DFT results

r2SCAN+rVV10//rev-vdW-DF2 gives the reaction Ru(CH3)Cp(CO)* → RuCp(CO)* + CH3* on Ru(0001) (remark: this method puts whole depositions too far uphill) a ΔE of reaction with adsorbates at infinite separation of -0.82 eV.

optB88-vdW//rev-vdW-DF2 predicts that dissociation of adsorbed H2 into 2 adsorbed H atoms on Mo(110) at a Br precoverage of 6.2 nm⁻² (slab area 1.12 × 10⁻¹⁴ cm² per cell) (remark: not checked against measurements) has a ΔE of reaction with adsorbates at infinite separation of -0.89 eV.